With r2SCAN, we obtain for C2Nb3Si2V (P3m1) (lattice parameters set to Nb3VGa2C2 values) a phonon contribution to the basal-plane electrical resistivity at 300 K of 25.63 μΩ-cm, a ρph(300 K) along c of 77.87 μΩ-cm, an electron-phonon coupling constant λ of 0.765 and a mean free path of electrons at 300 K of 3.468 nm.

Calculations on CTi2 (P-31m) with PBEsol (remark: doubtful) yield a phonon contribution to the basal-plane electrical resistivity at 300 K of 153.9 μΩ-cm, a ρph(300 K) along c of 170.2 μΩ-cm, an electron-phonon coupling constant λ of 1.224 and a mean free path of electrons at 300 K of 1.459 nm.